DFT results

Within HSE06 on r2SCAN geometries, an O atom (bonded to 1 In, 1 Ga and 1 Zn; 2.65 Å from the defect) at interstitial H (charge -1; as H on metal; nearest metals Ga at 1.6 Å, Zn at 2.4 Å, Ga at 3.3 Å, Zn at 3.4 Å and Zn at 3.5 Å) in amorphous InGaZnO4 of low density (4.75 g/cm³) (remark: such values missed their lab check; a learned potential made the glass; usually not the lowest form at this charge) is found to have a ¹⁷O quadrupolar coupling constant C_Q of 4.09 MHz.